{"formula": "freestanding ZrO₂ membrane with (011) faces and 4 cation layers, derived from the polar oIII polymorph (Pca2_1)", "case": "polar axis along c, 1×2 cell, 1 O²⁻ moved from the negative to the positive face per 76 Å² cell, face polarity as cut", "xc": "r2SCAN+rVV10", "remark": "not checked against measurements; the film left that phase as it relaxed, and what it became depends on the search", "effective coordination number (ECN) in cation layer 1, counting from the positively polarised face": 5.7, "effective coordination number (ECN) in cation layer 2, counting from the positively polarised face": 6.2, "effective coordination number (ECN) in cation layer 3, counting from the positively polarised face": 6.1, "effective coordination number (ECN) in cation layer 4, counting from the positively polarised face": 5.0}
{"formula": "Si on Mo's site in a stack of amorphous SiO2 between Mo(110) electrodes with 1.8 more O per nm²", "case": "in the electrode's outer plane at interface 1, at a site bonded to 6 Mo + 2 O, 8.9×10¹³ per cm²", "xc": "LAK", "remark": "one site in one model; includes another atom's leaving its site; includes a wider rearrangement of the stack; only its sign was checked against measurements", "ΔΦe, positive for increasing effective work function [eV]": 0.00}
{"formula": "4H-SiC", "case": "Mn-for-Si substitution (Mn_Si), 4H polytype, quasi-cubic (k) Si site, charge +1, 2 unpaired electrons, no free-carrier scattering, 1e20 defects/cm³, 300 K, relaxation-time approximation", "xc": "PBEsol (partly with r2SCAN force constants) + T-matrix and Boltzmann transport", "remark": "the same calculation in r2SCAN missed its lab check on dopants that give free carriers; the defect's scattering is probably a little low; leaves out scattering by the defect's spin or reorientation; from a small supercell, whose images affect the defect strongly", "upper cutoff frequency for 50% of the cumulative phonon thermal conductivity [THz]": 3.3, "cutoff phonon mean free path for 50% accumulation of κ_lat [nm]": 1100}
{"formula": "C11b MoSi₂ (112)[1-10] symmetric tilt GB with Co on Mo sites", "case": "2.44 solutes per nm² of boundary", "xc": "LAK + Landauer transport", "remark": "the same calculation in r2SCAN missed its lab check on pure metals' clean boundaries; the functionals differ widely on the added resistance; may not be converged; sensitive to the cell, as the crystal has few channels", "RA_doped − RA_clean [fΩ m²]": 2.6, "RA product [fΩ m²]": 19.0, "mean electron reflection probability [%]": 68.8, "specific Landauer conductance (per unit area) [×10¹⁵ S/m²]": 0.03627}
{"formula": "bare W(110) surface", "case": "inhibitor layer of imidazole (bound by imidazole → C3H3N2* + ½ H2), cell footprint 1.48 nm²", "xc": "RPBE//r2SCAN+rVV10", "remark": "r2SCAN+rVV10 missed its lab check on layers' densities and losses", "reaction energy per molecule for raising the grafting density from 4 to 4.7 nm⁻² [eV]": 0.17, "reaction energy per molecule for raising the grafting density from 4.7 to 5.4 nm⁻² [eV]": 0.75, "reaction energy per molecule for raising the grafting density from 5.4 to 6.1 nm⁻² [eV]": 1.00, "reaction energy per molecule for raising the grafting density from 6.1 to 6.7 nm⁻² [eV]": 3.15}
{"formula": "Al-doped rutile TiO₂ with 2 Al replacing Ti and 1 O vacancy per 16 formula units", "case": "fully strained single-domain (100) epilayer on RuO₂, lowest-energy configuration sampled, SG P1, axes as in ideal rutile, at 0 K and constant strain", "xc": "LDA", "remark": "the same calculation in r2SCAN+rVV10 missed its lab check; the rutile cell can't hold a distortion that may lower it; the cell is polar, so this may be a frozen ferroelectric's response; undoped rutile TiO2 comes out much too soft", "isotropic average of the static dielectric tensor": 77.5, "static relative permittivity along the film normal": 71.1, "static relative permittivity along the a axis": 70.8, "static dielectric constant along b": 69.4, "static dielectric constant along c": 92.1}
{"formula": "low-density a-InGaZnO₄ (ρ = 5.24 g/cm³)", "case": "Zn atom (neighbours O at 1.96, 1.98 and 2.03 Å; nearest metal Ga at 2.77 Å; 1.81 Å from the defect) at an O vacancy (charge +1; the missing O was bonded to 1 Ga and 2 Zn; nearest metals Ga at 1.5 Å, Zn at 1.8 Å, Zn at 2.1 Å, Zn at 3.4 Å and Ga at 3.6 Å)", "xc": "r²SCAN", "remark": "not checked against measurements; a learned potential made the glass; the isotropic part lacks core polarization; this form is never the stable one in HSE06", "⁶⁷Zn Fermi contact coupling constant [MHz]": 327, "principal value of A(⁶⁷Zn) with the smallest magnitude [MHz]": 317, "intermediate-magnitude principal component of the zinc-67 hyperfine interaction [MHz]": 318, "⁶⁷Zn hyperfine coupling Azz (largest-magnitude principal value) [MHz]": 346}
{"formula": "the reaction Al(CH2CHCH2)Cl2* → Al(CH2CHCH2)Cl* + Cl* on Al/Rh-terminated RhAl(110)", "xc": "rev-vdW-DF2", "dTS(Al-Cl), breaking bond [Å]": 2.68, "ν_imag of the transition state (magnitude, slab frozen) [cm⁻¹]": 43, "net QTAIM charge on the adsorbate in the transition state [e]": 0.00, "ZPE correction to the forward barrier [eV]": -0.01}
{"formula": "gaseous InMe2(NCO)⁻", "case": "doublet, anion of: (isocyanato)dimethylindium", "xc": "ωB97X-D3(BJ)", "In(center)–C(ligand) distance [Å]": 2.209, "In-N internuclear distance [Å]": 2.197, "C–In–C angle [degrees]": 114, "C–In–N angle [degrees]": 102}
{"formula": "transition state of the gas-phase reaction MoO2Br2 + Si(NH2)(OSiH3)3 → MoO2(NHSi(OSiH3)3)Br + HBr", "case": "singlet path; second reactant: a molecular model of an amino group on oxide; surface modeled: silicon oxynitride", "xc": "ωB97X-D3(BJ)", "remark": "another of the model's groups binds in the highest saddle, which may lie too low", "breaking Mo–Br bond length [Å]": 3.25, "Mayer bond index of the breaking Mo···Br bond": 0.28, "breaking H–N bond length [Å]": 1.59, "Mayer bond index of the breaking H···N bond": 0.12, "Mo-N distance (forming bond) [Å]": 2.05, "Mayer bond order (MBO) of the Mo–N bond being formed": 0.74}
{"formula": "non-crystalline HfO₂ with 6.7 surface OH groups per square nanometer", "case": "reaction OH* + ethanedithiol → C2H5S2* + H2O (ethanedithiol = 1,2-ethanedithiol), 1.19 nm² slab cell, gas phase at 10 Pa", "xc": "transition-state theory on rev-vdW-DF2//r2SCAN+rVV10", "remark": "this method missed its lab check on sticking probabilities; a lower path may exist; one patch of a glass that a learned potential made", "kB T² d ln k/dT for the reaction from the adsorbed state at 250 °C [eV]": 0.46, "log10 of the forward rate constant from the adsorbed state (s⁻¹) at 250 °C": 8.1, "log10 γ (γ = reaction probability per collision) at 250 °C": -1.2}
{"formula": "elementary step BH₂F* + * → BHF* + H* on Mo(110)", "xc": "harmonic transition-state theory on RPBE//rev-vdW-DF2", "300 °C reverse rate constant per site at unit coverages, log10(k/s⁻¹)": 8.4, "reactive sticking coefficient at 300 °C (log10)": 0.0}
{"formula": "bare α-Al2O3(0001)", "case": "recoil ejection of Al from the surface, kick 25° from the outward normal at a random open azimuth to the Al atom, which has 3 Al-O bonds to the surface and is outermost, 1.37 nm² cell at 0 K", "xc": "r2SCAN+rVV10 on r2SCAN geometries", "remark": "not checked against measurements", "energy required to fully detach neutral Al without re-optimisation of any atomic positions [eV]": 14.54}
{"formula": "pristine Ru(0001)", "case": "O atom (bonded to Ru, and to 3 Ru of the surface) of intact adsorbed RuO4, areal coverage of 0.99 per square nanometer", "xc": "RPBE ΔSCF on r2SCAN+rVV10 geometries", "remark": "not checked against measurements; partly dissociated, with a bond stretched by over 18%; at best metastable, as a reacted form is lower", "ΔBE(O 1s) vs. O bonded to Ru in RuO₄(g) (adsorbate-free surface work function Φ added) [eV]": -3.79}
{"formula": "bare Mo(110) versus amorphous Al2O3 with 7.2 OH per nm²", "case": "initial uptake of diethylzinc with no inhibitor, precursor at 10 Pa", "xc": "transition-state theory on rev-vdW-DF2//r2SCAN+rVV10 (no better than guessing on published processes)", "remark": "this method missed its lab check on sticking probabilities; first steps on ideal surfaces, not a film's selectivity; one patch of a glass that a learned potential made; the slab has a lower form; this approach missed its lab check on selectivity; uptake on Mo(110) may be too high", "orders of magnitude by which uptake on Mo(110) is faster than on Al₂O₃ at 150 °C": 0.5, "orders of magnitude by which uptake on Mo(110) is faster than on Al₂O₃ at 250 °C": 1.3, "orders of magnitude by which uptake on Mo(110) is faster than on Al₂O₃ at 350 °C": 1.9}
{"formula": "HfO₂ (monoclinic, (001) orientation) on SiO₂ (amorphous)", "case": "Si atom (bonded to 1 H at 1.45 Å and 3 O at 1.62 to 1.66 Å; bonded to the added H; 1.5 Å into the amorphous SiO2 from the interface) at an O vacancy with added 2 H (charge 0; 0.3 Å into the amorphous SiO2 from the interface) in a stack", "xc": "PBEsol ΔSCF on HSE06 geometries", "remark": "atoms' shifts narrowly missed their lab check; one small model of the interface; atoms move off their sites; the frozen core made Si's shifts 12% too large in test molecules", "Si 2p CLS vs. the same atom with the defect absent [eV]": -0.41, "Si 2p ΔBE, initial-state part (with defect minus without, same atom) [eV]": -0.51, "Si 2p chemical shift due to final-state effects, relative to the same atom in the defect-free system [eV]": 0.10}
{"formula": "wurtzite GaN with Mg on 16.7% of the cation sites and Si on 16.7% of the cation sites", "case": "stress-free, one quasi-random Ga32Mg8Si8N48 cell", "xc": "r²SCAN", "remark": "the same calculation in r2SCAN+rVV10 missed its lab check", "electronic dielectric constant in the basal plane": 5.01, "extraordinary component of the high-frequency dielectric tensor, E ∥ c": 5.18}
{"formula": "Sb substituting for one Ni atom at a depth of 0.7 Å in Si-terminated NiSi₂(111)", "case": "optimized geometry has Sb off its nominal site", "xc": "r2SCAN+rVV10 on rescaled rev-vdW-DF2 geometries", "remark": "the same calculation in rev-vdW-DF2 missed its lab check on pure metals", "substitution energy of Sb for Ni (Sb referenced to gas-phase SbH₃ minus 3/2 H₂, Ni to ferromagnetic bulk Ni) [eV]": -0.10}
{"formula": "H2S adsorbed on diamond(100)-(2×1), with one H on each dimer atom", "case": "coverage 0.99 per nm², intact", "xc": "r2SCAN+rVV10", "deformation energy of the surface [eV]": 0.00, "deformation energy of the adsorbate [eV]": 0.00, "E_int between the deformed adsorbate and surface [eV]": -0.16, "nonlocal dispersion contribution to the adsorption energy [eV]": -0.11, "adsorption-induced change in zero-point energy [eV]": 0.02, "highest harmonic vibrational frequency of the adsorbate [cm⁻¹]": 2702}
{"formula": "rupture of the Si–N linkage upon HF₂⁻ attack on Si(OH)₃–N(SiH₃)₂ (a molecular model of silicon nitride) in aqueous media", "case": "associative attack at 1 molar etchant, with 3 more water molecules included explicitly", "xc": "DLPNO-CCSD(T)/CBS//B3LYP-D4 plus ωB97M-V/SMD solvation", "remark": "this method missed its lab check; ωB97M-V's Si-N barriers are far below those from measured etch rates", "Gibbs free energy barrier at 25 °C (largest rise from the reactants or any preceding minimum) [kJ mol⁻¹]": 75.5, "log10 of the Eyring rate constant per bond (s⁻¹) at 25 °C and 1 M etchant": -0.4}
{"formula": "amorphous-phase Ga₂O₃", "case": "O atom (bonded to 3 Ga; 2.66 Å from the defect) at an O vacancy (charge 0; the missing O was bonded to 3 Ga; nearest metals Ga at 1.5 Å, Ga at 1.7 Å, Ga at 2.0 Å, Ga at 2.8 Å and Ga at 3.1 Å)", "xc": "LAK on r2SCAN geometries", "remark": "such values missed their lab check; a learned potential made the glass", "nuclear quadrupole coupling constant C_Q of ¹⁷O [MHz]": 5.23}
{"formula": "Sc-alloyed layered hexagonal AlN (buckling fixed at zero) with an overall Sc cation fraction of 33.3% and doped and undoped layers alternating along the c axis", "case": "Al₃₂Sc₁₆N₄₈ supercell, cell shape and volume relaxed to zero stress", "xc": "HSE06 on r2SCAN+rVV10 geometries", "remark": "this method missed its lab check", "theoretical Eg (counting any defect levels) [eV]": 3.4}
{"formula": "cubic CaF₂", "case": "H-for-F substitution (H_F)", "xc": "r2SCAN with HSE06 band edges", "remark": "the host's gap may be too narrow; the carriers probably lie mostly on the host's atoms", "ε(2+/0) − Ev [eV]": 4.40, "Ec − ε(2+/0) [eV]": 5.05}
{"formula": "Cu", "sg": "Fm-3m", "case": "Ru solute atom at the (111) surface, stepped (557) surface, no reconstruction, close-packed A steps separated by 12.4 Å terraces, one topmost-layer Cu replaced by Ru every 7.6 Å along the bottom of the step", "xc": "GGA-PBEsol", "height relative to the unrelaxed step edge [Å]": -1.99, "Δx from the unrelaxed step edge (+x towards the lower terrace) [Å]": 1.50, "d_min(Ru-Cu) [Å]": 2.50}
{"formula": "CN⁺ + CF₃ + 2e⁻ fragmentation channel of gas-phase CF₃CN under electron impact", "case": "parent molecule: trifluoroacetonitrile", "xc": "r2SCAN-D4//ωB97X-D3(BJ)", "Eth (thermochemical, 0 K) [eV]": 18.52}
{"formula": "amorphous InGaZnO_x (In/Ga/Zn molar ratio 2/2/1)", "case": "Ga atom (with a share of the trapped electrons; neighbours O at 1.83, 1.92 and 1.93 Å; nearest metal In at 2.58 Å; 2.47 Å from the defect) at interstitial H (charge -1; as a hydroxyl; nearest metals Zn at 2.4 Å, Ga at 2.5 Å, In at 2.5 Å, In at 3.0 Å and Ga at 3.2 Å)", "xc": "r2SCAN ΔSCF", "remark": "not checked against measurements; a learned potential made the glass; it may ionize in a larger cell; metals trap two of the electrons, and in HSE06 such forms are almost never as stable as charge +1; without the cell's charged background, about 0.2 eV higher per unit of positive charge", "core-electron binding energy shift ΔCEBE of Ga 2p from the Ga mean in the defect-free film [eV]": -0.66}
{"formula": "SiClI₂* dissociation to SiClI* + I* on Ni-terminated δ-Ni₂Si(100) (cell axes ordered b < a < c)", "xc": "harmonic transition-state theory on RPBE//rev-vdW-DF2", "remark": "an adsorbate has partly split; the path may not begin at the reactant's pose; no saddle was found on the path", "300 °C reverse rate constant per site at unit coverages, log10(k/s⁻¹)": 7.1}
{"formula": "ZrIr", "sg": "Cmcm", "case": "r2SCAN structure, axes a < c < b", "xc": "PBEsol + Boltzmann transport with a constant mean free path", "remark": "not checked against measurements", "three-axis average of the transverse orbital MR at a field-mean free path product of 100 T nm [%]": 1.4, "three-axis average of the transverse orbital MR at a field-mean free path product of 1000 T nm [%]": 45, "orbital magnetoresistance with field parallel to current (average of three axes, B times mean free path = 100 T nm) [%]": 0.51, "orbital magnetoresistance with field parallel to current (average of three axes, B times mean free path = 1000 T nm) [%]": 7.6}
{"formula": "fluorinated wurtzite ZnO(0001), with 5.6 bridging F per nm²", "case": "surface O atom (bonded to 4 Zn; 1.7 Å below the surface's top heavy atom; one of 6 alike)", "xc": "r2SCAN on r2SCAN+rVV10 geometries", "remark": "the slab has an unscreened polarization field", "O Bader charge (ground state) [e]": -1.25, "Bader charge of O with the core hole (hole charge included) [e]": -0.80}
{"formula": "amorphous WO₃ surface bearing 4.1 OH groups per square nanometer, a model of the native oxide on W metal", "case": "reaction [C4H12NSi]H* + MoCl5 → [C4H12NSi]MoCl4* + HCl at a full inhibitor layer of bis(dimethylamino)dimethylsilane (bound by SiMe2(NMe2)2 + 2 H* → SiC4H13N* + C2H7N; 2.0 per nm²), less one molecule per cell,, cell footprint 1.46 nm²", "xc": "rev-vdW-DF2//r2SCAN+rVV10", "remark": "not checked against measurements; from a constrained structure, not a true saddle; one patch of a glass that a learned potential made", "transition-state energy relative to the separated reactants [eV]": 1.86, "activation barrier from the adsorbed state [eV]": 3.46}
{"formula": "one Sr adatom on free-standing graphene with a V2(H)4 divacancy, i.e. one H bonded to each of the 4 rim atoms", "case": "as adsorbed", "xc": "r2SCAN+rVV10", "remark": "this method missed its lab check", "out-of-plane distance from the centre plane of the sheet [Å]": 2.18}
{"formula": "amorphous InGaZnO_x (In/Ga/Zn molar ratio 1/3/2)", "case": "O atom (bonded to 2 Ga and 1 Zn; 3.00 Å from the defect) at interstitial H (charge -1; as H on metal; nearest metals In at 1.8 Å, Ga at 2.7 Å, Ga at 2.7 Å, Zn at 2.8 Å and Zn at 2.9 Å)", "xc": "LAK on r2SCAN geometries", "remark": "such values missed their lab check; a learned potential made the glass; usually not the lowest form at this charge", "nuclear quadrupole coupling constant C_Q of ¹⁷O [MHz]": 4.28}